formula; space group; case; functional; remark; result
amorphous Al₂O₃ layer on beta-Ga₂O₃(-201); -; "O vacancy (charge 0; 1.9 Å into the amorphous Al2O3 from the interface; nearest its centre are Al at 1.7 Å, Al at 1.7 Å and Al at 2.0 Å) in a stack"; PBEsol on HSE06 geometries; "atoms' shifts narrowly missed their lab check; one small model of the interface; the glass has partly ordered"; "change in initial-state O 1s binding energy caused by the defect at one atom 2.9 Å from its centre 0.07 eV; initial-state O 1s core-electron binding energy shift (ΔCEBE) induced by the defect on one atom lying 3.0 Å from its centre, the 3rd of 3 classes at that radius from highest to lowest value -0.19 eV; initial-state O 1s CLS due to the defect, average of 2 atoms at r = 3.0 Å from the defect center, the 2nd highest of 3 sets at that distance -0.06 eV; initial-state O 1s BE shift due to the defect for the atom with the highest of 3 distinct values 3.0 Å from its center 0.02 eV; change in initial-state O 1s binding energy caused by the defect at one atom 3.2 Å from its centre -0.01 eV; change in initial-state O 1s binding energy caused by the defect at one atom 3.3 Å from its centre 0.05 eV"
F-covered Ge(111) with one adatom bound to each topmost Ge; -; "etch step (*Ge)2GeF2 + H2O(g) → (*Ge)GeF2(OH) + *GeH (H2O breaking the Ge-Ge back bond; once the site has reacted with 1 F2), 1.25 nm² supercell"; r2SCAN+rVV10; "this method missed its lab check on barriers; an adsorbed atom starts beneath the surface"; "forward barrier from the adsorbed state 1.22 eV; E_TS (relative to separated reactants) 0.57 eV; reverse barrier 0.43 eV"
carbon; Fd-3m, cubic; complex of a substitutional Ge atom and H in an interstitial position, total spin moment of 0 μB in the +1 charge state and 1 μB in the 0 charge state; HISS; "it has rearranged away from the named sites; the pair isn't bound at some charges; from an extrapolated curve; such barriers missed their lab check, and real ones can be far lower"; ΔE_b for electron capture, q = +1 (classical, from potential energy curves along the configuration coordinate) 1.71 eV
gaseous Ni(CO)3(PMe3); -; name: tricarbonyl(trimethylphosphine)nickel; G0W0@ωB97X-D3(BJ)//ωB97X-D3(BJ); not checked against measurements; "IE of occupied level 7, numbered from the top with degenerate levels merged 14.2 eV; IE of occupied level 8, numbered from the top with degenerate levels merged 14.5 eV; IE of occupied level 9, numbered from the top with degenerate levels merged 15.2 eV; IE of occupied level 10, numbered from the top with degenerate levels merged 15.3 eV; IE of occupied level 11, numbered from the top with degenerate levels merged 15.4 eV; IE of occupied level 12, numbered from the top with degenerate levels merged 15.4 eV"
pristine RuAl(110); -; ordered monolayer of the phosphonic acid C6H2F5O3P (R-PO(OH)2 → RPO3H* + ½ H2, R = pentafluorophenyl), grafting density 2.66 molecules/nm², 1 per simulation cell; optB88-vdW on rev-vdW-DF2 geometries; "not checked against measurements; r2SCAN+rVV10's magnetism here may be an artefact; noisy by about 0.05 eV"; surface work function prior to functionalisation 4.91 eV
polar orthorhombic (Pca21) HfO2 with Y on 6.25% of the cation sites and Mo on 3.12% of the cation sites; -; stress-free, one quasi-random Hf29Y2MoO64 cell, single domain, axis 1 the long one and 3 along the polarization as counted from fluorite; r2SCAN+rVV10; not checked against measurements; "elastic modulus C11 377 GPa; elastic modulus C22 397 GPa; elastic modulus C33 389 GPa; elastic modulus C23 129 GPa; elastic modulus C13 112 GPa; elastic modulus C12 144 GPa"
amorphous oxide of In and Ga in the atomic ratio 1:5; -; "O atom (bonded to 3 Ga; 3.70 Å from the defect) at interstitial H (charge -1; as a hydroxyl; nearest metals Ga at 2.3 Å, Ga at 2.5 Å, Ga at 2.6 Å, Ga at 2.7 Å and Ga at 2.7 Å)"; r2SCAN meta-GGA; "such values missed their lab check; a learned potential made the glass; metals trap two of the electrons, and in HSE06 such forms are almost never as stable as charge +1; includes a lasting rearrangement of the glass"; "NQCC C_Q for ¹⁷O 6.44 MHz; asymmetry η_Q of the quadrupole coupling tensor 0.32"
(101)-oriented α-cristobalite SiO₂ with 4.9 single surface silanol groups per square nanometer; -; etch step (*O)3Si(NH2) + HCl(g) → (*O)2SiCl(NH2) + *OH (HCl breaking the Si-O back bond), 1.63 nm² supercell; HSE06-D3(BJ)//r2SCAN+rVV10 with a CCSD(T) cluster correction; "not checked against measurements; a proton is already shared or passed in the adsorbed state"; E_ads = E(surface + reactant) − E(surface) − E(reactant) -0.68 eV
t-phase (P42/nmc) HfO₂ with La and Si dopants on 12.5% and 6.25% of the cation sites and compensating vacancies on 3.12% of the O sublattice; -; stress-free, Hf₂₆La₄Si₂O₆₂ SQS supercell, one configuration; r2SCAN+rVV10; "not checked against measurements; the tetragonal cell is distorted, and is tetragonal only on average"; calculated VBM–CBM gap (counting any defect levels) 4.6 eV
zinc-blende SiGe; -; complex of a Ge vacancy and O in an interstitial position, ordered-alloy cell, spin magnetization 0 μB with defect charge 0 and 1 μB with defect charge -1, defect charge -1 taken in a metastable atomic arrangement; r2SCAN meta-GGA; such barriers missed their lab check, and real ones can be far lower; "ΔE_b for electron capture, q = 0 (classical, from potential energy curves along the configuration coordinate) 0.10 eV; Marcus barrier for electron capture in charge state 0 0.11 eV; Marcus activation energy for hole capture by the defect in charge state -1 0.22 eV"
SiMe3(NHSiMe3) adsorbed on GaN(0001), with OH on three in four of the top Ga atoms and H2O on the rest; -; molecular adsorption, coverage 0.95 nm⁻²; r2SCAN+rVV10; "the slab has an unscreened polarization field; the surface is metastable, as it has a lower form"; "E_def(surface) 0.03 eV; adsorbate deformation energy 0.05 eV; interaction energy between the deformed adsorbate and the deformed surface -0.69 eV; non-local dispersion part of the adsorption energy -0.47 eV"
lead zirconate titanate 50/50; R3m, rhombohedral; Pb-site Ag, at the 3a Wyckoff position with 9 O nearest neighbours, average distance 2.77 Å; r2SCAN with HSE06 band edges + a polaron self-interaction correction; "a charge may not be stable; such peaks were too low in GaN; this method missed its lab check on levels"; emission maximum assuming radiative electron capture by a center of charge 0 1.93 eV
InGaZnO₄ in the R3m structure with 11.1% Sb occupancy of the Zn positions (dopant density 1.4×10²¹ cm⁻³); -; non-SOC calculation, crystal with distinct Ga and Zn layers, ordered array of charge-neutral dopants, local symmetry C_s, undoped lattice constants from r2SCAN; TASK on r2SCAN geometries; "not checked against measurements; another form is close in energy, and other methods may prefer it"; "Ē(Sb p, CB) − E_VBM 5.68 eV; bottom of the Sb p level in the conduction band (above the valence band edge) 5.11 eV; upper bound of the Sb p resonance in the conduction band above the VBM 6.45 eV; filling of the Sb p level in the conduction band 0.0 %; share on Sb of the Sb p level in the conduction band 33 %"
gaseous Sn(SiCl3)Cl3; -; name: trichloro(trichlorosilyl)tin; G0W0@ωB97X-D3(BJ)//ωB97X-D3(BJ); not checked against measurements; "IE of occupied level 14, numbered from the top with degenerate levels merged 25.7 eV; IE of occupied level 15, numbered from the top with degenerate levels merged 26.1 eV; IE of occupied level 16, numbered from the top with degenerate levels merged 27.2 eV"
oxygen-vacancy–hydrogen complex near the interface of an amorphous HfO₂ film on amorphous In₂O₃; -; a-HfO₂ side of interface 1, d = 0.0 Å; HISS; "one site in one model; the defect moves or rebonds away from this site; a lower structure may be missing; the passivant doesn't stay bonded at the defect; its depth differs with its charge; not checked against measurements"; reaction energy for defect passivation using H₂ molecules as source or sink of atoms, Fermi level at the middle of the amorphous In₂O₃ band gap (exothermic negative) -1.98 eV
interstitial H near the interface of amorphous HfO2 on amorphous SiO2; -; 0.8 Å into the amorphous HfO2 from interface 1, bonded to 1 O at charge +1, bonded to 2 Hf at charge -1; HSE06 hybrid DFT; "one site in one model; a metastable level; the H stays a proton, with its electrons on the stack's own atoms; this method missed its lab check"; "Fermi level above the amorphous SiO₂ VBM at which charge states 0 and -1 have equal formation energy 3.26 eV; energy from the 0/-1 transition level up to the amorphous SiO₂ CBM 4.22 eV"
antiparallel bilayer of H-WTe2 on SnS2 midway between AbC AcA and AbC BaB stacking; -; site letters run upward, cations lowercase and anions uppercase, layers constrained to equal in-plane lattice constants; optB86b-vdW; "not checked against measurements; rough, as the gap is nearly or fully closed"; Δφ (electrostatic potential in vacuum, above minus below) 360.7 mV
PdAl; P2₁3, cubic; native Al interstitial; GGA-PBEsol; "the same calculation in r2SCAN missed its lab check on diffusion in compounds; its lowest form is Al on Pd's site plus Pd interstitial"; activated-state energy for the defect jump, measured from the unreconstructed structure 0.11 eV
clean, 2×1-reconstructed (001) face of silicon; -; band of the Si-H stretch of SiH bonded to Ge and two Si (one mode per cell) at the reacting site after the step SiH3Cl(g) → SiH2Cl* + H* (at the two atoms of one dimer (bare Si and bare Ge)), 2.4 nm² supercell; rev-vdW-DF2; the product may have lower forms; harmonic vibrational wavenumber ν̃ 2080 cm-1
amorphous phase of In-Ga-Zn-O with 4:1:1 cation stoichiometry; -; O atom (bonded to 3 In at 2.11 to 2.15 Å), no defects, quench #7; LAK on r2SCAN geometries; "such values missed their lab check; a learned potential made the glass"; NQCC C_Q for ¹⁷O 5.25 MHz
gas-phase dissociative electron attachment e⁻ + Sn(OH)(iPr-amd) → Sn(iPr-amd)⁻ + OH; -; iPr-amd: N,N'-diisopropylacetamidinato; B2GP-PLYP-D3(BJ)//ωB97X-D3(BJ); not checked against measurements; thermodynamic threshold (T = 0 K) 3.77 eV
reaction Ru(Me-amd)2(CO)2* → Ru(Me-amd)2(CO)* + CO* on Ru(10-15) precovered with 1.8 Me-amd per nm²; -; 1.69 nm² cell, Me-amd: N,N'-dimethylacetamidinate; harmonic transition-state theory on optB88-vdW//rev-vdW-DF2; "the same calculation in rev-vdW-DF2 missed its lab check on clean surfaces' barriers; may be too fast, as any rise to the separated fragments isn't counted"; "log10 of the forward rate constant in s⁻¹ at 200 °C 6.6; log10 of the forward rate constant in s⁻¹ at 300 °C 7.7; log10 of the forward rate constant in s⁻¹ at 400 °C 8.4"
MoSi₂(110) surface step MoI₂(a) → MoI(a) + I(a) (tetragonal phase, Mo/Si-terminated); -; -; rev-vdW-DF2; "this method missed its lab check; the saddle has no imaginary mode on a rigid slab"; activation barrier relative to the adsorbed reactant 0.78 eV
sphalerite-type ZnS(110) carrying one H₂S per surface Zn atom, one in three dissociated to SH and H; -; reaction S-H* + SiMe3(NMe2) → S-SiMe3* + HNMe2 (first ligand exchange), surface cell area 1.22 nm²; rev-vdW-DF2//r2SCAN+rVV10; "not checked against measurements; a more strongly bound state lies off this path; the reference surface relaxed to a lower form"; adsorption energy before reaction, E(adsorbed) − E(separated) -0.42 eV
amorphous oxide of Ga and Zn in the atomic ratio 1:2; -; "Zn atom (bonded to 4 O; 3.51 Å from the defect) at an O vacancy with one H 3.8 Å away (charge -1; as H on metal; the missing O was bonded to 2 Ga and 1 Zn; the metals nearest to the vacant site are Zn at 1.7 Å, Ga at 1.8 Å, Zn at 2.1 Å, Zn at 2.4 Å and Zn at 2.8 Å)"; r2SCAN meta-GGA; "not checked against measurements; a learned potential made the glass; metals trap two of the electrons, and in HSE06 such forms are almost never as stable as charge +1; without the cell's charged background, about 0.2 eV higher per unit of positive charge; with the core hole its sign may differ"; "initial-state Zn 1s core-level shift (CLS) from the mean Zn binding energy in the defect-free film -0.33 eV; initial-state Zn 1s core-level binding energy shift relative to the same atom in the defect-free structure -0.08 eV"
Ni(CH2CHCH2)Cp adsorbed on Si-terminated NiSi2(111) precovered with 5.2 CH2CHCH2 per nm²; -; 1.15 nm² surface supercell; RPBE//rev-vdW-DF2; "the same calculation in rev-vdW-DF2 missed its lab check on clean surfaces; the search may have missed a lower arrangement of the layer"; E_f relative to CpNi(allyl)(g) 0.45 eV
aluminium nitride; -; Al-site Au, total spin moment of 2 μB in the +2 charge state and 3 μB in the +1 charge state; HSE06 hybrid DFT; such energies were too low in their lab check; "vertical luminescence energy for conduction-band electron capture, initial defect charge +2 4.69 eV; Franck-Condon photoionization energy for hole release from charge +2 0.91 eV"
SiHI₂ on IrSi(011) (axes b < a < c), Si termination, precovered with 8.9 Cl per nm²; -; 1.57 nm² surface supercell; r2SCAN+rVV10//rev-vdW-DF2; the same calculation in rev-vdW-DF2 missed its lab check on clean surfaces; formation energy taking HI(g), SiH₄(g) and H₂(g) as reference states -2.52 eV
O vacancy–F complex in the interface region of Al₂O₃ on 4H-SiC(0001); -; 0.8 Å into the amorphous Al₂O₃ from interface 1, the Si face (0001) of 4H-SiC against Al₂O₃; r2SCAN meta-GGA; "one site in one model; includes a wider rearrangement of the stack; not checked against measurements"; "binding energy (positive if bound) relative to interstitial F 2.8 Å into the amorphous Al2O3 (Fermi level at mid-gap of 4H-SiC) 1.42 eV; binding energy (positive if bound) relative to interstitial F 2.8 Å into the amorphous Al2O3 (Fermi level at the CBM of 4H-SiC) -1.15 eV"
TiN/Al₀.₆₇Sc₀.₃₃N/TiN stack in short circuit ((0001)-oriented wurtzite film, Ti-terminated (111) electrodes); -; 8 cation planes thick, ordered alloy with zigzag chains of the rarer cation, rock-salt TiN strained to fit the film, abrupt single-domain model, with Ta in place of the metal of the electrode's first plane at its top interface, polarized away from the top interface, planes counted from the interface that the polarization points away from; r2SCAN+rVV10; "not checked against measurements; the electrode is strained by up to 5.6%; an electrode reconstructed"; "cation–anion polar displacement along the film normal in cation plane 7 0.53 Å; cation–anion polar displacement along the film normal in cation plane 8 0.56 Å"
acidic hydrolysis of Si(SiH₃)₃–Cl (a cluster model for Si after halogen-based etching) at its Si–Cl bond by H₃O⁺ in water; -; plus 4 explicit H2O, etchant conc. 1 M, proceeding associatively; ωB97M-V/SMD//B3LYP-D4; "this method missed its lab check; probably too high, as the hydronium must stay beside the bond"; "free energy of activation ΔG_act (25 °C, max. rise from reactants or any prior minimum) 50.9 kJ/mol; log10 of the per-bond transition state theory rate in s⁻¹ at 25 °C in 1 M etchant 3.9; Eyring log(k_2/M⁻¹ s⁻¹) per bond at 25 °C and infinite dilution 3.9"
conversion of adsorbed SiH₄ to adsorbed SiH₃ plus adsorbed hydrogen on Ir(111) covered beforehand by 1.9 hfac per nm²; -; 1.61 nm² cell, hfac: hexafluoroacetylacetonate; r2SCAN+rVV10//rev-vdW-DF2; "not checked against measurements; it may split as it lands; a bond is so stretched that an adsorbate may be little more than its pieces; an adsorbed state may be short-lived"; energy of reaction with all species adsorbed separately -2.23 eV